DFT results

B3LYP-D4/C-PCM gives the third intermediate in the aqueous cleavage of the Si-Ge bond of SiH(GeH3)2-GeH3 (a cluster model of SiGe) by HF2⁻ (3 further explicit waters, etchant at 1 mol/L, associative path; at this point: with the bond broken and a new group on the center) a Si-Ge distance (bond to the leaving group) of 6.488 Å.